{"compound": "Au4Ge2Bi3", "space_group": "P-1", "method": "r²SCAN", "minimum Au–Ge interatomic distance [Å]": 2.57, "minimum Au–Bi interatomic distance [Å]": 2.82}
{"compound": "Ce3YS4", "space_group": "Pm-3m", "method": "r²SCAN", "minimum Ce–S interatomic distance [Å]": 2.87, "minimum Y–S interatomic distance [Å]": 2.87}